When gaseous SiMe2(NH2)2 (name: diaminodimethylsilane) is calculated with ωB97X-D3(BJ), the Si(center)–C(ligand) distance is 1.872 Å, the Si(center)–N(ligand) distance is 1.724 Å, the θ(C–Si–C) is 109 deg, the minimum C-Si-N angle is 106 deg, the widest angle at silicon between Si–C and Si–N bonds is 116 deg and the θ(N–Si–N) is 106 deg.
We ran r²SCAN-D4//ωB97X-D3(BJ) on the gas-phase dissociative ionization e⁻ + InH3(NCMe) → InH2(NCMe) + H⁺ + 2 e⁻ (NCMe: acetonitrile) (remark: not checked against measurements) and found that its thermochemical onset at 0 K is 16.62 eV.
We ran RPBE on the Σ5 (310) twin boundary in B20 CoSi (remark: not checked against measurements) and found that its W_sep is 2.66 J/m2.
When Pca2₁ ZrO2 with 9.38% Zn on cation sites, compensated by vacancies on 4.69% of O sites (σ = 0, Zr29Zn3O61 SQS (one configuration), homogeneous P reversal through Pbcm, O anions traversing the metal planes) is calculated with r²SCAN (remark: not checked against measurements), the polarization switching barrier is 140.5 meV per formula unit, the energy of the switched state relative to the initial state, with the dopant sites unchanged is 46.0 meV per formula unit and the spontaneous polarization Ps (half the switched charge along c) is 69.3 μC cm⁻².
When In_3/H:Si(100)-(2×1), each dimer atom singly H-capped (no chemical reaction with the support) is calculated with r²SCAN+rVV10 (remark: this method missed its lab check; rests on an intact structure that is metastable against reacting with the surface; the flat form isn't level), the energy of the heaped or upright form less the flat-lying form is 0.62 eV.
When a neutral S atom interacting with a neutral K atom in vacuum (most stable electronic state found, E = 0 for the dissociated atoms) is calculated with scalar-relativistic Hartree-Fock (remark: not checked against measurements), the interatomic potential at 0.15 Å is 10703.7 eV, the interatomic potential at 0.2 Å is 6145.3 eV, the interatomic potential at 0.25 Å is 3904.3 eV, the interatomic potential at 0.3 Å is 2703.6 eV, the interatomic potential at 0.35 Å is 1886.0 eV and the interatomic potential at 0.4 Å is 1336.3 eV.
We ran r²SCAN+rVV10 on a vacancy on an outer site of N in free-standing monolayer MoSi2N4 and found that its equilibrium charge state at midgap is 0.00 e.
When a surface O atom (bonded to H and 2 Al, and to In of the adsorbate; donating an H bond to O; 1.3 Å below the adsorbate-free surface's top heavy atom) beside intact adsorbed InCl3 on amorphous Al2O3 with 7.2 OH per nm² (coverage 0.90 per nm²) is calculated with HSE06 ΔSCF on r²SCAN+rVV10 geometries (remark: its lab check passed, but had no case like this; one small patch, and a learned potential made the glass; the surface is metastable, as it has a lower form; a bond of the surface opens), the O 1s BE (vs. E_vac of the adsorbate-free surface, one-point calibration to experiment) is 537.34 eV and the oxygen 1s core-electron binding energy shift (ΔCEBE) from the same level in the substrate is 1.35 eV.
When an O vacancy near the interface of amorphous Al2O3 on amorphous InGa3Zn2O8 (5.1 Å into the amorphous Al2O3 from interface 2, total charge +1, reaction: H in the O vacancy → the vacancy + H on a nearby anion) is calculated with HISS (remark: one path at one site in one model; the products have a lower arrangement; not checked against measurements), the Ea,rev is 0.29 eV and the reaction energy ΔEr (EFS − EIS) is 1.79 eV.
When a N_C-Cl_C pair in 4H-SiC (4H polytype, 0 charge state, C site with 4 Si neighbors at 1.88–1.90 Å) is calculated with r²SCAN, the C Bader charge (one atom, 4.1 Å from the defect center) is -2.73 e and the C Bader charge (one atom, 4.5 Å from the defect center) is -2.79 e.
We ran r²SCAN on an O atom (bonded to 1 In, 1 Ga and 1 Zn; 3.41 Å from the defect) at an O vacancy (charge 0; the missing O was bonded to 1 In, 1 Ga and 1 Zn; nearest metals Zn at 1.7 Å, Ga at 1.7 Å, In at 2.5 Å, Ga at 2.6 Å and In at 2.9 Å) in InGaZnO4 in the amorphous phase (remark: not checked against measurements; a learned potential made the glass; includes a lasting rearrangement of the glass; with the core hole its sign may differ) and found that its initial-state contribution to the O 1s binding energy shift from the average over O atoms in the defect-free film is -0.60 eV and its initial-state contribution to the O 1s binding energy shift, referenced to the same atom with no defect present is -0.32 eV.
We ran r²SCAN+rVV10 on 4-layer WS2 with AbA BcB CaC AbA stacking (stacking written from the bottom layer up, anion sites capitalized, field D/ε0 applied normal to the layers, positive toward the top, no relaxation in the field) (remark: not checked against measurements) and found that its calculated bandgap at an external field of 2 V/nm is 0.765 eV.
We ran rev-vdW-DF2 on Ti(N(CH3)2)4 adsorbed on Si-terminated C49-TiSi2(021) (axes a < c < b) (remark: this method missed its lab check on binding energies) and found that its harmonic Gibbs free energy of adsorption at 10 Pa and 200 °C is 0.24 eV, its harmonic Gibbs free energy of adsorption at 10 Pa and 300 °C is 0.63 eV and its harmonic Gibbs free energy of adsorption at 10 Pa and 400 °C is 1.02 eV.
When the aqueous oxidation of the Si-H bond of Si(BH3⁻)(SiH3)(OH)-H (a cluster model of silicon with boron) by HO2⁻ (3 further explicit waters, etchant at 1 mol/L, multistep oxidation) is calculated with ωB97M-V/SMD//B3LYP-D4 (remark: this method missed its lab check; continuum solvation is poor at so high a charge), the Gibbs free energy barrier at 25 °C (largest rise from the reactants or any preceding minimum) is 92.3 kJ mol⁻¹, the log10 of the Eyring rate constant per bond (s⁻¹) at 25 °C and 1 M etchant is -3.4 and the log10 k_Eyring (second order, per bond, k in L mol⁻¹ s⁻¹, dilute limit, 25 °C) is -3.4.
We ran one-shot HSE06 on r²SCAN+rVV10 orbitals and geometries on an m-ZrO2 (110) slab in vacuum (P21/c, 8 cation layers) (biaxial strain ε = -3%, bare surfaces) (remark: not checked against measurements) and found that its surface formation energy (mean of both faces, relative to the equally strained crystal) is 1.5 J/m2, its energy difference ΔE relative to the undeformed monoclinic (P21/c) bulk crystal is 500.1 meV per cation and its relative energy of the identically strained bulk counterpart (unstrained monoclinic P21/c bulk taken as zero) is 71.5 meV per cation.
We ran HSE06 on r²SCAN geometries on an O atom (bonded to 4 In at 2.15 to 2.18 Å) in a-In–Ga–Zn–O with cation ratio In:Ga:Zn = 4:1:1 (quenched sample no. 4, free of defects) (remark: such values missed their lab check; a learned potential made the glass) and found that its ¹⁷O QCC (C_Q) is 2.63 MHz.
We ran RPBE on the bcc Mo(110) / Pmmn Cu3Al(100) junction (stacking from bottom to top, 10:3 coincidence cell, strain ≤ 1.1%, close-packed rows rotated by 5° from one crystal to the next) (remark: the same calculation in r2SCAN missed its lab check; an idealized interface) and found that its adhesion work of Cu3Al atop Mo is 2.99 J/m2.
When the P_Si defect in CoSi2 (Fm-3m, No. 225) is calculated with PBEsol + defect scattering theory (remark: not checked against measurements), the residual resistivity increase per at.% of defects, dilute limit is 0.634 μΩ cm per at.%.
We ran r²SCAN (VASP) on Ta (Im-3m) (remark: not checked against measurements) and found that its AFS (sum of spin-up and spin-down) is 70.6 Å⁻², its Fermi velocity averaged over the Fermi surface is 6.93 ×10⁵ m/s and its DOS at EF is 1.22 states/(eV atom).
We ran B2GP-PLYP-D3(BJ)//ωB97X-D3(BJ) on the EI fragmentation Co(SiH3)(CO)3 + e⁻ → [CO]⁺ + Co(SiH3)(CO)2 + 2e⁻ (gas phase) (remark: not checked against measurements; the double hybrid and the other functionals disagree; a ground state's spin is unsure) and found that its thermochemical onset at 0 K is 17.45 eV.
When gaseous IrMeF (name: fluoro(methyl)iridium) is calculated with ωB97M-V//ωB97X-D3(BJ) (remark: a ground state's spin is unsure), the Ir 5d character of the vertically ionized orbital is 86 %, the F 2p character of the vertically ionized orbital is 11 % and the √⟨r²⟩ of the orbital emptied upon vertical ionization is 1.2 Å.
We ran ωB97M-V/SMD//B3LYP-D4 on the aqueous oxidation of the Ge-Ge bond of GeH2(GeH3)-GeH3 (a cluster model of germanium) by H2O2 with HCl (3 more explicit waters, c(etchant) = 1 mol/L, etchant preassembled, oxidation in one step) (remark: this method missed its lab check; the change with temperature is unreliable; probably too high, as this functional overestimates saddles with a long O-O bond; ωB97M-V's barriers for Ge and SiGe are far above those from measured etch rates) and found that its Gibbs free energy barrier at 80 °C (largest rise from the reactants or any preceding minimum) is 164.7 kJ mol⁻¹ and its log10 of the pseudo-first-order Eyring rate constant per bond in s⁻¹ at 80 °C and 1 mol/L preassociated etchant is -11.5.
We ran HSE on the Ru_Al defect in rhombohedral perovskite AlLaO3 and found that its distance between Ru and its nearest neighbor O in the -1 charge state is 2.06 Å and its Ru off-site displacement, q = -1 is 0.00 Å.
When an O atom (bonded to 3 In; 2.97 Å from the defect) at an O vacancy (charge +2; the missing O was bonded to 2 In and 2 Zn; nearest metals Zn at 1.8 Å, Zn at 2.1 Å, In at 2.3 Å, In at 2.7 Å and Ga at 3.3 Å) in a-In–Ga–Zn–O with cation ratio In:Ga:Zn = 2:1:1 is calculated with LAK on r²SCAN geometries (remark: such values missed their lab check; a learned potential made the glass; includes a lasting rearrangement of the glass), the ¹⁷O QCC (C_Q) is 4.47 MHz.